{"formula": "bixbyite indium oxide", "sg": "Ia-3", "case": "Na_In defect, in its lowest form at each charge", "xc": "r²SCAN", "remark": "not checked against measurements", "Ω_rel at q = 0 [Å3]": 2.2, "minimum dE_f/dε over defect orientations for biaxial tensile strain in the (001) plane, charge state 0 [meV/%]": -90, "biaxial strain coefficient of the defect formation energy ((001) plane, tensile positive), highest value over all orientations, charge state 0 [meV/%]": 96, "rate of change of the formation energy with uniaxial-stress tensile strain along [110], q = 0, lowest value over orientations [meV/%]": -31, "strain derivative of the defect formation energy for uniaxial stress along [110] (tensile strain positive), charge state 0, maximum over defect orientations [meV/%]": 76}
{"formula": "polar orthorhombic (Pca21) HfO2 with Mg on 3.12% of the cation sites and compensating vacancies on 1.56% of the O sites", "case": "(111) film at +1% biaxial strain, one quasi-random Hf31MgO63 cell, single domain, axis 1 the long one and 3 along the polarization as counted from fluorite", "xc": "LDA", "remark": "not checked against measurements", "clamped-film piezoelectric coefficient d33,f along the film normal [pm/V]": -0.50}
{"formula": "2H-tungsten diselenide", "sg": "P6_3/mmc", "case": "Zr_W defect, in the growth that favours it most, with chemical potentials relative to the elements of -2.88 eV for Zr and 0 eV for W", "xc": "r²SCAN+rVV10 with HSE06 band edges", "remark": "a lower state may be missing; not checked against measurements", "formation energy E_f of the defect with charge 0 for a Fermi level at the top of the valence band [eV]": 1.56}
{"formula": "aqueous conversion of [Mn(NH3)3(OH)(H2O)]⁺ (trigonal bipyramidal, sextet) to [Mn(NH3)3(OH)]⁺ (tetrahedral, sextet)", "case": "balanced by liquid water", "xc": "ωB97M-V/SMD//B3LYP-D4 with 12 explicit outer waters and a learned potential's vibrations", "remark": "not checked against measurements; unsure by about 10 kJ/mol", "standard Gibbs energy difference (products − reactants) at 25 °C [kJ/mol]": 25.0}
{"formula": "amorphous oxide of Ga and Zn in the atomic ratio 1:2", "case": "O atom (bonded to 4 Zn; 2.94 Å from the defect) at an O vacancy holding one H (charge +1; as H on metal; the missing O was bonded to 1 Ga and 3 Zn; nearest metals Ga at 1.8 Å, Zn at 1.9 Å, Zn at 2.4 Å, Zn at 3.0 Å and Zn at 3.2 Å)", "xc": "r²SCAN", "remark": "not checked against measurements; a learned potential made the glass; without the cell's charged background, about 0.2 eV higher per unit of positive charge; with the core hole its sign may differ", "initial-state chemical shift of the O 1s binding energy from its mean in the defect-free film [eV]": 0.11, "initial-state oxygen 1s core-electron binding energy minus that of the same atom without the defect [eV]": 0.18}
{"formula": "gas-phase electron-impact dissociative ionization e + TeS2 → TeS⁺ + S + 2e", "xc": "CCSD(T)//ωB97X-D3(BJ)", "remark": "not checked against measurements; spin-contaminated", "thermochemical threshold at 0 K [eV]": 11.08}
{"formula": "wurtzite InN", "sg": "P63mc", "case": "P on In's site, charge +2", "xc": "r²SCAN", "distance of the phosphorus atom from its nominal lattice position [Å]": 0.01}
{"formula": "gas-phase dissociative ionization e⁻ + CF3CF=CH2 → CF3 + CH2=CF⁺ + 2 e⁻", "case": "parent molecule: 2,3,3,3-tetrafluoropropene", "xc": "CCSD(T)//ωB97X-D3(BJ)", "thermochemical threshold at 0 K [eV]": 13.43}
{"formula": "tungsten substituted for silicon at the (113) twin boundary in C54-structured TiSi2", "case": "most stable site, one solute atom per 0.72 nm², with a the shortest axis and c the longest", "xc": "r²SCAN", "d_min(W-Si) at the W solute [Å]": 2.62, "d_min(W-Ti) at the W solute [Å]": 2.66, "Q_Bader(W solute) [e]": -0.01, "V_Voronoi of the W solute [Å3]": 15.1}
{"formula": "hydroxylated m-HfO2(-111) surface (OH coverage: 2.3 nm⁻² terminal, 2.3 nm⁻² bridging)", "case": "band of the O-H stretch of hydrogen-bonded OH bonded to two Hf (one mode per cell) at the reacting site after the step O-H* + SiMe2(NMe2)2 → O-SiMe2(NMe2)* + HNMe2, 1.3 nm² cell", "xc": "r²SCAN+rVV10", "remark": "the product may have lower forms", "mean length of the bonds involved in the stretch [Å]": 0.975, "longitudinal Cartesian force constant between the bonded atoms [eV/Å²]": 43.4, "H···O H-bond distance [Å]": 2.08}
{"formula": "gaseous tetrakis(ethylmethylamido)zirconium (Zr(NEtMe)4)", "case": "C atom (bonded to 3 H and C; one of 4 alike), isolated molecule", "xc": "HSE06 ΔSCF on r²SCAN+rVV10 geometries", "remark": "its lab check passed, but lacked some of these elements", "vacuum-referenced C 1s core-level binding energy calibrated against one experimental peak [eV]": 290.09, "C 1s core-level shift with respect to C bound to 4 H atoms in gaseous CH4 [eV]": -0.75}
{"formula": "cubic scandium oxide", "case": "Zr_Sc defect, in its lowest form at each charge", "xc": "HSE06", "remark": "not checked against measurements", "formation energy change ΔE_form at the VBM for defect charge -1 and a -1.5% hydrostatic change in cell volume [meV]": 108, "formation energy change ΔE_form at the VBM for defect charge -1 and a +1.5% hydrostatic change in cell volume [meV]": -108, "E_f(ε) − E_f(0) for charge state q = -1 with E_F at the VBM, biaxial strain ε = -2% in the (001) plane, most favorable orientation [meV]": 91, "E_f(ε) − E_f(0) for charge state q = -1 with E_F at the VBM, biaxial strain ε = +2% in the (001) plane, most favorable orientation [meV]": -253, "strain-induced shift in formation energy for the lowest-energy defect orientation, uniaxial stress along [110], -1% strain, q = -1, E_F = E_VBM [meV]": -8, "strain-induced shift in formation energy for the lowest-energy defect orientation, uniaxial stress along [110], +1% strain, q = -1, E_F = E_VBM [meV]": -74}
{"formula": "Al(NMe2)3 adsorbed on Si(100)-(2×1), with one OH and one H on each dimer, and every OH on the same side of the row", "case": "coverage 0.85 per nm², intact", "xc": "r²SCAN+rVV10", "remark": "at best metastable, as a reacted form is lower in r2SCAN+rVV10", "shortest interfacial Al-O bond, adsorbate Al to substrate O [Å]": 1.93, "smallest H-acceptor separation among surface-donated O-H···N hydrogen bonds [Å]": 1.56, "largest Δd(Al-N) on adsorption [Å]": 0.086, "largest Δd(C-N) on adsorption [Å]": 0.022}
{"formula": "α-quartz silica", "sg": "P3_221", "case": "H_i–B_Si pair, net spin 1 μB at charge +1 and 0 μB at charge 0", "xc": "HISS", "remark": "one vibration describes it poorly; from an extrapolated curve; such values missed their lab check", "Huang–Rhys factor in charge state +1, starting from the geometry of charge state 0": 35}
{"formula": "wurtzite GaN", "sg": "P63mc", "case": "B on Ga's site next to P on N's site, in its lowest form at each charge", "xc": "HSE06", "remark": "not checked against measurements", "formation energy relative to the unstrained crystal at -1.5% hydrostatic volume strain, defect charge 0 [meV]": 22, "formation energy relative to the unstrained crystal at +1.5% hydrostatic volume strain, defect charge 0 [meV]": -24, "formation energy at -2% (001) biaxial strain relative to the unstrained crystal, q = 0 [meV]": 51, "formation energy at +2% (001) biaxial strain relative to the unstrained crystal, q = 0 [meV]": -57, "formation energy at -1% strain under [100] uniaxial stress relative to the unstrained crystal, charge state 0, energetically most favourable orientation [meV]": -26, "formation energy at +1% strain under [100] uniaxial stress relative to the unstrained crystal, charge state 0, energetically most favourable orientation [meV]": -26}
{"formula": "gaseous Ta(NEt)(NEt2)3", "xc": "PBE0-D3(BJ)", "dipole moment [D]": 1.48, "ε_HOMO [eV]": -5.64, "computed ε_LUMO − ε_HOMO [eV]": 5.39, "zero-point energy (ZPE) [kJ/mol]": 1277.8, "S°(298 K) [J/(mol K)]": 752, "wavenumber of the strongest IR-active mode in the harmonic approximation [cm⁻¹]": 3120}
{"formula": "Zr at the Cu(111)/TaN(0001) coincidence interface with Ta-terminated WC-type TaN", "case": "one solute atom per 0.66 nm², matched at 4:3 surface cells, rotated by 30°, TaN strained by -0.6% and -0.6%", "xc": "PBEsol", "remark": "the same calculation in r2SCAN missed its lab check; an idealized interface, with no sites tried inside the TaN; the conductor would break within itself first", "Rice-Wang change in work of separation per solute atom, solute on the TaN fracture surface (negative if embrittling) [eV]": 0.20}
{"formula": "N2* → 2 N* on Al/Ni-terminated NiAl(110)", "xc": "r²SCAN+rVV10//rev-vdW-DF2", "remark": "not checked against measurements", "reaction energy E_rxn, non-interacting separate adsorbates [eV]": -0.88}
{"formula": "the reaction NH3* + O* → NH2* + OH* on Cu(111)", "xc": "r²SCAN+rVV10//rev-vdW-DF2", "remark": "not checked against measurements", "reaction energy E_rxn, non-interacting separate adsorbates [eV]": -0.14}
{"formula": "3C-silicon carbide", "case": "H_C defect, neutral, 1 unpaired electron, H relaxed off the site, 1e20 defects/cm³", "xc": "r²SCAN + T-matrix and Boltzmann transport", "remark": "this method missed its lab check; leaves out scattering by the defect's spin or reorientation; may not be converged in the phonon mesh", "phonon thermal conductivity at 300 K with mean free paths limited to 20 nm by boundary scattering [W/m·K]": 26.9, "phonon thermal conductivity at 300 K with mean free paths limited to 100 nm by boundary scattering [W/m·K]": 52.0, "phonon thermal conductivity at 300 K with mean free paths limited to 1000 nm by boundary scattering [W/m·K]": 80.7}
{"formula": "amorphous In-Ga oxide (In:Ga = 3:1)", "case": "Ga atom (with a share of the trapped electrons; neighbours O at 1.86, 1.88 and 1.89 Å; nearest metal In at 2.74 Å; 1.31 Å from the defect) at an O vacancy holding one H (charge -1; as H on metal; the missing O was bonded to 3 In and 1 Ga; nearest metals Ga at 1.3 Å, In at 1.7 Å, In at 2.6 Å, In at 2.6 Å and In at 3.7 Å)", "xc": "r²SCAN", "remark": "a learned potential made the glass; metals trap two of the electrons, and in HSE06 such forms are almost never as stable as charge +1", "Δn_s in the atomic sphere relative to the same atom without the defect": 0.06}
{"formula": "sapphire (alumina)", "case": "Mo_Al defect, neutral, 3 unpaired electrons, 1e20 defects/cm³, averaged over directions", "xc": "r²SCAN + T-matrix and Boltzmann transport", "remark": "this method missed its lab check; leaves out scattering by the defect's spin or reorientation", "relative decrease in lattice thermal conductivity κ_L at 300 K [%]": 23, "thermal resistivity increment ΔW (300 K) [m K/kW]": 7.5}
{"formula": "vapor-phase oxidative addition (OA) step RhCl(CO) + HCl → RhHCl2(CO)", "xc": "r²SCAN-D4//ωB97X-D3(BJ)", "remark": "the same calculation in ωB97M-V missed its lab check on activation energies", "activation enthalpy ΔH‡ at 298 K for the triplet pathway from isolated reactants [kJ/mol]": 3.2}
{"formula": "amorphous oxide with a metal composition of In:Ga:Zn = 2:1:1", "case": "O atom (bonded to 1 In, 1 Ga and 2 Zn; 2.90 Å from the defect) at interstitial H (charge -1; as H on metal; nearest metals Zn at 1.7 Å, In at 1.9 Å, In at 2.6 Å, Zn at 2.7 Å and In at 3.0 Å)", "xc": "r²SCAN", "remark": "such values missed their lab check; a learned potential made the glass; usually not the lowest form at this charge", "¹⁷O C_Q [MHz]": 3.88, "EFG asymmetry parameter η": 0.15}